Computed values

Crystal  Symmetry  System  Method  Remark  Result
amorphous indium-gallium oxide (1:2 In:Ga)  -  In atom (bonded to 4 O and 1 H; to 5 O without the defect; 1.98 Å from the defect) at an O vacancy holding one H (charge +1; as H on metal; the missing O was bonded to 4 In; nearest metals In at 2.1 Å, In at 2.2 Å, In at 2.3 Å, Ga at 3.3 Å and In at 3.6 Å)  DFT (r2SCAN)  not checked against measurements; a learned potential made the glass; without the cell's charged background, about 0.2 eV higher per unit of positive charge; with the core hole its sign may differ  initial-state In 1s core-level binding energy shift relative to the In average in the defect-free film 0.53 eV; initial-state contribution to the In 1s binding energy shift, referenced to the same atom with no defect present 0.16 eV
stack of monoclinic HfO2(010) between TiN(001) electrodes with 7.5 more O per nm²  -  int. 1  DFT (PBEsol)  one small model of the interface; the same calculation in HSE06 failed its lab check on electron barriers  barrier for holes between the metal Fermi level and the oxide valence band edge 2.30 eV
diamond cubic Si  Fd-3m  Ni on Si's site, net spin 0 μB at charge 0 and 1 μB at charge -1  DFT (r2SCAN)  the spin is unsure; such energies were too low in their lab check  vertical emission energy for radiative electron capture at charge state 0 0.18 eV; Franck-Condon photoionization energy for electron release from charge -1 0.40 eV; classical (Franck-Condon) emission energy for radiative hole capture at charge -1 0.37 eV; vertical valence-band-to-defect transition energy, initial charge 0 0.59 eV
S solute at the Σ9(114)[1-10] STGB in bcc Mo  -  1 solute atom per 0.84 nm²  DFT (r2SCAN)  not checked against measurements  surface segregation energy from a substitutional site in bulk Mo, solute left at its as-cleaved site (negative if bound) -4.44 eV
loss of a single I ligand (Al(acac)I2* → Al(acac)I* + I*) on RhAl(110) with mixed Al/Rh termination  -  acac: acetylacetonate  harmonic transition-state theory on optB88-vdW//rev-vdW-DF2  the same calculation in rev-vdW-DF2 missed its lab check on barriers; an adsorbate has partly split; the barrier may be too low, as DFT didn't follow the whole path  log10 of the forward rate coefficient in s⁻¹ at 200 °C 11.3; log10 of the forward rate coefficient in s⁻¹ at 300 °C 11.5; log10 of the forward rate coefficient in s⁻¹ at 400 °C 11.6
4H-carborundum  -  H–C complex (H_i–C_Si), 4H polytype, charge -1, on the Si site with 4 C at 1.88 to 1.89 Å, atom: C with 3 Si at 1.78 Å, 1.6 Å from the defect  DFT (r2SCAN)  -  ground-state q_Bader(C) -2.57 e; shift in the QTAIM atomic charge of C from its value in the defect-free crystal 0.16 e
gaseous In(NHMe)  -  name: (methylamido)indium  B2GP-PLYP-D3(BJ)//ωB97X-D3(BJ)  not checked against measurements; more diffuse functions might bind the anion more  AEA 0.05 eV; vertical detachment energy (VDE) of the anion 0.04 eV
Mn substituting for Sc at the Σ5 (310)[001] symmetric tilt grain boundary in L12 Al3Sc  -  0.95 solute atoms per nm²  r²SCAN + Landauer transport  this method missed its lab check on pure metals' clean boundaries; what a magnetic solute adds depends strongly on the functional; may not be converged  change in specific resistance relative to the clean grain boundary 0.15 fΩ m²; area-normalized resistance 1.94 fΩ m²; electron reflection coefficient R (mean) 52.9 %; area-normalised Landauer conductance, G/A 0.2725 ×10¹⁵ S/m²